DFT results

[optB88-vdW//rev-vdW-DF2] loss of one Cl atom from adsorbed MoOCl to the Mo(110) surface, leaving MoO* and Cl* (remark: the same calculation in rev-vdW-DF2 missed its lab check): forward barrier Ea,fwd, referenced to the adsorbed reactant = 0.39 eV
[rev-vdW-DF2] RuO(acac)* → RuO* + acac* on Ru(0001), acac: acetylacetonate (remark: this method missed its lab check; close to its periodic image, so may depend on the cell's size; the barrier may be too low, as DFT didn't follow the whole path): forward barrier Ea,fwd, referenced to the adsorbed reactant = 0.76 eV
[RPBE//rev-vdW-DF2] *O3 → *O2 + *O on Rh(111) predosed with oxygen to 6.0 atoms nm⁻², in-plane cell area 1.01 nm² (remark: an adsorbed state may be short-lived; it may split as it lands): forward barrier Ea,fwd, referenced to the adsorbed reactant = 0.04 eV